Calculated properties

The etch step (*Si)SiF3 + H2O(g) → *SiH + SiF3(OH)(g) (H2O breaking the last Si-Si back bond; once the site has reacted with 2 F2) on (111) surface of silicon with every outermost atom terminated by a single fluorine atom (1.15 nm² cell) was studied in r²SCAN+rVV10 (remark: this method missed its lab check on barriers; an adsorbed atom starts beneath the surface; may include the relief of strain in an etched pit; other bonds change too), where its reverse activation energy relative to the adsorbed products equals 2.14 eV.

an As DB [one Al, one Ga, one In back-bonded] near the Al₂O₃/As-terminated In₀.₅Ga₀.₅As(001) interface (1.0 Å into the In0.5Ga0.5As from interface 2, the lower As-terminated (001) face of In0.5Ga0.5As against Al2O3, total charge +1, reaction: As-H → bare As + H in a nearby bond) was studied in HISS (remark: one path at one site in one model; the bonds that change differ from those named; an end point may not be fully relaxed; more than one step, with one saddle converged; the products have a lower arrangement; not checked against measurements), where its reverse barrier equals 0.78 eV.

Within HISS, near-interface V_O, amorphous HfO₂ on 1L MoS₂ (3.1 Å into the amorphous HfO2 from interface 1, total charge +1, reaction: H in the O vacancy → the vacancy + H on a nearby anion) (remark: one path at one site in one model; the products have a lower arrangement; not checked against measurements) is found to have a reverse barrier of 0.57 eV and an E_FS − E_IS of 2.07 eV.

a trivalent germanium center back-bonded to three silicon atoms near the SiO₂/Si₀.₇₅Ge₀.₂₅(001) interface (relaxed Si₀.₇₅Ge₀.₂₅) (0.5 Å into the Si0.75Ge0.25 from interface 2, total charge +1, reaction: Ge-H + H in a bond of the channel → bare Ge + H2) was studied in r²SCAN (remark: one path at one site in one model; the same calculation in HSE06 missed its lab check), where its reverse barrier equals 0.83 eV.

Within r²SCAN+rVV10, an undercoordinated Si atom with three O neighbours near the interface of 4H-SiC/SiO₂ on the polar faces of the 4H-SiC (4.6 Å into the amorphous SiO2 from interface 1, the Si face, (0001), of 4H-SiC against SiO2, total charge 0, reaction: Si-H + NH3 → Si-NH2 + H2) (remark: one path at one site in one model; an end point may not be fully relaxed; not checked against measurements) is found to have a reverse barrier of 2.36 eV.

The reaction GeH3* + H* → GeH2* + H2(g) (elimination from an adsorbed fragment; the group's H leaves with the other site's H) at two bonded surface atoms (Ge-GeH3 and Ge-H) on otherwise H-covered Si(110) (1.25 nm² cell) was studied in HSE06-D3(BJ)//r²SCAN+rVV10 (remark: not checked against measurements; may be too high, as the path was followed without spin; the path's product lies well above the lowest), where its reverse activation energy from the adsorbed products equals 0.20 eV.

Within HISS, a regular O atom near the amorphous Al₂O₃/bixbyite In₂O₃(001) interface (1.9 Å into the amorphous Al2O3 from interface 1, total charge +1, reaction: O-H → H on another O, sought towards the channel's middle) (remark: one path at one site in one model; the products have a lower arrangement; not checked against measurements) is found to have a reverse barrier of 0.54 eV.

The etch step (*CH2)(*O)2SiF + CH3F(g) → (*O)2SiF2 + *CH2(CH3) (CH3F breaking the Si-C back bond; CH2 in place of one of the site's O neighbours) on α-cristobalite SiO2(101) with 4.9 single silanols per nm² (1.63 nm² cell) was studied in HSE06-D3(BJ)//r²SCAN+rVV10 (remark: r2SCAN+rVV10 missed its lab check on barriers; the product probably lies well above its usual form), where its reverse barrier equals 4.11 eV.

Within r²SCAN+rVV10, the etch step *GaF + HF(g) → *GaF-F + H (on 1 N) (HF splitting its H-F bond) on GaN(0001), with three F for every four top Ga atoms (at a site where one N atom starts bonded to Ga at 1.95, Ga at 1.95, Ga at 1.95, Ga at 1.97 Å, 1.05 nm² cell) (remark: not checked against measurements; a higher saddle may lie on the way; a lower path may exist; the polar slab has an unscreened field; the saddle covers only a later part of the step; the saddle covers only part of the step) is found to have a reverse barrier of 0.72 eV.

Within HSE06-D3(BJ)//r²SCAN+rVV10, the reaction Ge2H6(g) → GeH3* + GeH3* (dissociative adsorption) at the two atoms of one dimer (bare Si and bare Si) on Si(001)-(2×1) with H on the surrounding sites and one subsurface P atom right under the reaction site (2.36 nm² cell) (remark: r2SCAN+rVV10 missed its lab check on barriers; a lower path may exist; its electronic state is in doubt) is found to have a reverse barrier of 1.96 eV.

Within r²SCAN, near-interface regular Zn–O bond, a-Al₂O₃ on a-InGaZn₄O₇ (0.1 Å into the amorphous InGaZn4O7 from interface 2, total charge 0, reaction: Zn-O + H2O → Zn-OH + H-O) (remark: one path at one site in one model; the bonds that change differ from those named; an end point may not be fully relaxed; more than one step, with one saddle converged; the path dips below its end; not checked against measurements) is found to have a reverse barrier of 0.80 eV.

Within RPBE//r²SCAN+rVV10, the ligand transfer F* + SiCl4 → Cl* + SiFCl3, which hands Cl to a top Ga atom (originally bonded to 3 F and 2 O; already with 2 Cl in place of as many F) on surface-fluorinated β-Ga₂O₃(010), 11.6 F nm⁻² (1.37 nm² cell) (remark: r2SCAN+rVV10 missed its lab check on barriers; other bonds change too; the surface is metastable, as it has a lower form) is found to have a reverse activation energy from the adsorbed products of 2.83 eV.

Within r²SCAN+rVV10, a regular Ge-Ge bond near the interface of GeO2 on Ge(001) (1.1 Å into the Ge from interface 1, total charge 0, reaction: Ge-Ge + H2 → Ge-H + H-Ge) (remark: one path at one site in one model; not checked against measurements) is found to have a reverse barrier of 1.48 eV.

near-interface regular Ga–O bond, a-HfO₂ on a-InGaZn₄O₇ (2.1 Å into the amorphous InGaZn4O7 from interface 1, total charge 0, reaction: Ga-O + H2 → Ga-H + H-O) was studied in r²SCAN+rVV10 (remark: one path at one site in one model; the products have a lower arrangement; not checked against measurements), where its reverse barrier equals 0.31 eV and its E_FS − E_IS equals -0.06 eV.

Within RPBE, an N dangling bond (backed by three Ga) near the interface of Si3N4 on the polar faces of GaN (0.9 Å into the GaN from interface 2, the N face, (000-1), of GaN against Si3N4, total charge 0, reaction: N• + H2 → N-H + H) (remark: one path at one site in one model; the released atom ends up bonded, not free; no saddle lies above both ends; not checked against measurements) is found to have a reverse barrier of 1.05 eV.

Within HISS, threefold-coordinated Si with back bonds to one Ge, one O and one Si near the interface of HfO₂/SiO₂ on Si-strained Si₀.₇₅Ge₀.₂₅(001) (0.6 Å into the Si0.75Ge0.25 from interface 1, the upper (001) face of Si0.75Ge0.25 against SiO2, total charge +1, reaction: Si-H → bare Si + H in a nearby bond) (remark: one path at one site in one model; the same calculation in HSE06 missed its lab check) is found to have a reverse barrier of 0.91 eV.

The reaction MoCl4* → MoCl3* + Cl* (further dissociation; following MoCl5 → MoCl4* + Cl*; the grafted Mo is bonded to one Ru of the surface) on Ru(0001) clean surface (1.01 nm² cell) was studied in rev-vdW-DF2//r²SCAN+rVV10 (remark: not checked against measurements; other bonds change too), where its reverse barrier equals 0.62 eV.

The ligand transfer O* + CCl4 → O-CCl3* + Cl*, which hands Cl to a top Zn atom (originally bonded to 3 O) on pristine wurtzite ZnO(101̄0) (1.34 nm² cell) was studied in RPBE//r²SCAN+rVV10 (remark: not checked against measurements; other bonds change too), where its reverse barrier equals 3.07 eV.

V_O near the a-HfO₂/a-In₂O₃ interface (0.5 Å into the amorphous In2O3 from interface 2, total charge 0, reaction: the O vacancy + H2 → 2 H on its cations) was studied in r²SCAN (remark: one path at one site in one model; not checked against measurements), where its reverse barrier equals 0.38 eV.

the •Si≡Si3 defect near the Al₂O₃/Si(001) interface (0.5 Å into the Si from interface 2, the lower (001) face of Si against Al2O3, total charge 0, reaction: Si• + HF → Si-F + H) was studied in RPBE (remark: one path at one site in one model; the released atom ends up bonded, not free; an end point may not be fully relaxed; more than one step, with one saddle converged; the path dips below its end; the products have a lower arrangement; not checked against measurements), where its reverse barrier equals 0.53 eV.

silicon dangling bond with two N neighbors and one O neighbor, near the interface between Si(001) and Si₄O₅N₂ (1.9 Å into the amorphous Si4O5N2 from interface 1, total charge 0, reaction: Si• + H2O → Si-OH + H) was studied in r²SCAN (remark: one path at one site in one model; an end point may not be fully relaxed; more than one step, with one saddle converged; not checked against measurements), where its reverse barrier equals 0.59 eV.

V_O near the a-HfO₂/a-InGa₃Zn₂O₈ interface (1.0 Å into the amorphous HfO2 from interface 1, total charge 0, reaction: the O vacancy + H2 → 2 H on its cations) was studied in r²SCAN+rVV10 (remark: one path at one site in one model; the H2 is bound to the site; not checked against measurements), where its reverse barrier equals 1.55 eV.

Within HSE06, a regular Zn-O bond near the interface of amorphous Al2O3 on amorphous InGa3Zn2O8 (0.5 Å into the amorphous InGa3Zn2O8 from interface 2, total charge 0, reaction: Zn-O + H2 → Zn-H + H-O) (remark: one path at one site in one model; the H2 is bound to the site; not checked against measurements) is found to have a reverse barrier of 0.25 eV.

Within HSE06, an O vacancy in the interfacial region of orthorhombic Hf₀.₅Zr₀.₅O₂(100) on amorphous SiO₂ (1.8 Å into the amorphous SiO2 from interface 1, total charge 0, reaction: Si-Si + a free H atom → Si• + H-Si, or a bridge of H) (remark: one path at one site in one model; an end point may not be fully relaxed; may include a change elsewhere in the stack; the path dips below its end; not checked against measurements) is found to have a reverse barrier of 0.49 eV and an E_FS − E_IS of -0.43 eV.

an O vacancy near the interface of SiO2 on Si(001) (0.0 Å into the Si from interface 1, total charge 0, reaction: Si-Si + HF → Si-F + H-Si) was studied in HSE06 (remark: one path at one site in one model; an end point may not be fully relaxed; more than one step, with one saddle converged; the path dips below its end; not checked against measurements), where its reverse barrier equals 1.64 eV.

Within r²SCAN+rVV10, the reaction H* + H* → H2(g) (recombinative desorption) at two neighbouring top atoms (Ga-H and Ga-H) on H-covered GaN(0001), with one In atom in the nearest like top site that isn't bonded to the site (H on three top atoms in four, 1.05 nm² cell) (remark: this method missed its lab check on barriers; a state may be no true minimum) is found to have a reverse activation energy from the adsorbed products of 0.35 eV.

The reaction MoF6 → MoF5* + F* (dissociative adsorption) on bare m-HfO₂(1̄11) (1.31 nm² cell) was studied in HSE06-D3(BJ)//r²SCAN+rVV10 (remark: r2SCAN+rVV10 missed its lab check on barriers; a further reaction gives a lower product; a higher saddle may lie on the way; a lower path may exist; the saddle covers only a later part of the step), where its reverse barrier equals 0.03 eV.

V_O defect in the interface region of a-SiO₂ on a-InGaZnO₄, interface model 2 (6.4 Å into the amorphous InGaZnO4 from interface 2, total charge 0, reaction: the O vacancy + H2 → 2 H on its cations) was studied in r²SCAN+rVV10 (remark: one path at one site in one model; not checked against measurements), where its reverse barrier equals 1.20 eV.

The etch step *AlF2 + HCl(g) → *AlF2-Cl + H (on 1 N) (HCl splitting its H-Cl bond) on AlN(0001), with three F for every four top Al atoms (1.00 nm² cell) was studied in RPBE//r²SCAN+rVV10 (remark: not checked against measurements; a higher saddle may lie on the way; a lower path may exist; other bonds change too; the polar slab has an unscreened field; the product isn't quite the equation's; the saddle covers only a later part of the step; the saddle covers only part of the step), where its reverse barrier equals 0.73 eV.

Within r²SCAN, an O vacancy near the interface of m-HfO₂(001) on a-SiO₂ (2.5 Å into the monoclinic HfO2 from interface 1, total charge 0, reaction: among the atoms of the O vacancy + H2, a step that breaks Hf-H and forms Hf-H and Hf-H) (remark: one path at one site in one model; a more direct path may be much lower; a doubtful saddle; no saddle lies above both ends; the path dips below its end; the products have a lower arrangement; not checked against measurements) is found to have a reverse barrier of 0.95 eV.

Within RPBE, the •Si≡Si3 defect near the HfO₂/Si(001) interface (0.7 Å into the Si from interface 2, the lower (001) face of Si against HfO2, total charge 0, reaction: Si• + HCl → Si-Cl + H) (remark: one path at one site in one model; the released atom ends up bonded, not free; the products have a lower arrangement; not checked against measurements) is found to have a reverse barrier of 1.12 eV and an E_FS − E_IS of -1.12 eV.

The ligand transfer O* + CCl4 → O-CCl3* + Cl*, which hands Cl to a top Al atom (originally bonded to 3 O) on clean (0001) facet of α-Al₂O₃ (1.37 nm² cell) was studied in RPBE//r²SCAN+rVV10 (remark: not checked against measurements; other bonds change too; the saddle may be that of another motion; this method's largest rise lies between other states), where its reverse barrier equals 2.88 eV.